Calculated properties

Formula; System; Functional; Remark; Result
T-phase (P42/nmc) Hf0.5Zr0.5O2 (100) film with 7 layers of metal ions and vacuum on both sides; clean slab, Hf and Zr on alternating planes, indexed to a 3.6 × 3.6 × 5.2 Å bulk cell; one-shot HSE06 on r2SCAN+rVV10 orbitals and geometries; "this method missed its lab check; it may have no barrier to the lower form; only metastable; the k-mesh can miss a band edge"; ionisation energy (from the bulk band edge, mean of both faces) 7.83 eV
freestanding (001)-oriented antipolar Pbca ZrO2 thin film with a thickness of 6 cation layers; both surfaces with 2 × (2 F in place of one O) per 53 Å² cell each, indexed to a 10.1 Å × 5.3 Å × 5.1 Å cell; r2SCAN+rVV10; "the same calculation in HSE06 missed its lab check; the k-mesh can miss a band edge"; ionisation energy (from the bulk band edge, mean of both faces) 8.41 eV
freestanding Hf0.5Zr0.5O2 membrane with (001) faces and 6 cation layers, derived from the monoclinic P21/c polymorph; Hf and Zr in alternate planes, 2×1 cell, bare, doped with 1 Ge for Hf per 53 Å² cell, dopants in the second cation layer at the face with the lower vacuum level before doping; one-shot HSE06 on r2SCAN+rVV10 orbitals and geometries; "not checked against measurements; the k-mesh can miss a band edge"; "ionisation energy (face with the higher vacuum level before doping) 8.51 eV; ionisation energy (face with the lower vacuum level before doping) 8.14 eV; electron affinity (face with the higher vacuum level before doping) 3.29 eV; electron affinity (face with the lower vacuum level before doping) 2.93 eV; calculated band gap (counting any surface states) 5.2 eV"